At the PBEsol on HSE06 geometries level, an O vacancy (charge +2; 0.5 Å into the amorphous In3GaZn2O8 from the interface; nearest its centre are Zn at 2.1 Å, Hf at 2.2 Å and Ga at 2.4 Å) in a stack of amorphous HfO2 on amorphous In3GaZn2O8 (remark: atoms' shifts narrowly missed their lab check; one small model of the interface; includes a wider rearrangement of the stack) shows a defect-induced Zn 2p BE shift in the initial-state approximation (one atom, 3.7 Å from the defect center) of 0.15 eV, a defect-induced O 1s BE shift in the initial-state approximation (one atom, 3.7 Å from the defect center) of 0.19 eV, a defect-induced Hf 4f BE shift in the initial-state approximation (one atom, 3.9 Å from the defect center) of 0.26 eV and a defect-induced Zn 2p BE shift in the initial-state approximation (one atom, 4.0 Å from the defect center) of 0.03 eV.